First-principles data

We ran r²SCAN+rVV10 on Ba1 S2 Se1 Zr1 [Pnma] and found that its crystal density is 4.77 g/cm^3, its E_hull (compound itself excluded from the hull) is 16 meV/atom and its energy of cohesion is 5.48 eV per atom.
We ran r²SCAN+rVV10 on Cu2 S4 Sr1 Ti1 [P222₁] and found that its crystal density is 3.67 g/cm^3, its E_hull (compound itself excluded from the hull) is 27 meV/atom and its energy of cohesion is 4.72 eV per atom.